Computed values

Calculations on a surface Zn atom (bonded to 3 F and O, and to F of the adsorbate; 1.2 Å below the adsorbate-free surface's top heavy atom) beside reacted NF3 (split into NO (with O from the slab, with no bond to the surface) and 3 × F (on Zn)) on fluorinated wurtzite ZnO(10-10), with 11.9 F per nm² (coverage 0.75 per nm²) with r2SCAN on r2SCAN+rVV10 geometries (remark: the surface is metastable, as it has a lower form; other products may be lower) yield a ground-state Bader charge of Zn of 1.48 e and a net Bader charge of the core-ionized zinc atom, core-hole charge included of 2.10 e.